Task: estimate the PBEsol result for tetragonal RuCoCuAl (P4mm, No. 99) (+6.75% shear, axes [001] and [110]).
Answer: theoretical energy gap 0.00 eV

Task: estimate the HSE06+D3(BJ) result for rhombohedral Bi3Se4 (R-3m, No. 166).
Answer: theoretical energy gap 0.00 eV

Task: estimate the HSE06 result for NbTiMoSe6 (P3m1).
Answer: theoretical energy gap 0.00 eV

Q: What does r2SCAN give for monoclinic Ir2Co8NiPt (C2, No. 5)?
A: The theoretical energy gap is 0.00 eV.

Task: estimate the LC-ωPBE result for C40 CrSi2 (P6222).
Answer: theoretical energy gap 5.90 eV
In the lab, CrSi2 (P6222) shows a band gap of 0.3 eV (approximate).

Task: estimate the TASK result for InAl7As8 (Pmm2).
Answer: theoretical energy gap 2.32 eV

Q: What does HSE06 give for tetragonal GaAl4Sb5 (I-4m2, No. 119)?
A: The theoretical energy gap is 1.52 eV.
In the lab, Al0.8Ga0.2Sb (alloy, F-43m) shows a band gap of 1.49 eV (300 K, cast ingot, p-type 8.6e17 to 2.8e18 cm-3, optical).

Task: estimate the CAM-B3LYP result for tetragonal CdHg2ZnTe4 (I-4, No. 82) (+1.6% (001) biaxial strain, out-of-plane dimension fixed).
Answer: theoretical energy gap 2.78 eV

Task: estimate the HSE06 result for rhombohedral CaY2ZrO6 (R3, No. 146) (+6.75% shear, axes [0001] and [11-20]).
Answer: theoretical energy gap 6.24 eV

Q: What does HSE12 give for tetragonal Sn2ZrPbO6 (P4mm, No. 99) (under an applied pressure of 5 GPa)?
A: The theoretical energy gap is 3.03 eV.

Task: estimate the r2SCAN result for monoclinic BaCuBiS3 (P2_1/m, No. 11).
Answer: theoretical energy gap 1.15 eV

Task: estimate the HSE06 result for orthorhombic BaLaNSe (Pca2_1, No. 29).
Answer: theoretical energy gap 2.14 eV

Q: What does DD-r2SCANH give for monoclinic C12H9NOS2 (P2_1/c, No. 14)?
A: The theoretical energy gap is 4.63 eV.

Q: What does optB88-vdW give for hexagonal Ga2AlB3N6 (P-62m, No. 189)?
A: The theoretical energy gap is 2.12 eV.

Task: estimate the HSE06 result for Cu2ZnGeTe4 (I-42m) (+2.25% shear strain between [001] and [100]).
Answer: theoretical energy gap 0.33 eV

Q: What does HSEsol give for orthorhombic Nb3SbO8F4 (Pmm2, No. 25)?
A: The theoretical energy gap is 3.47 eV.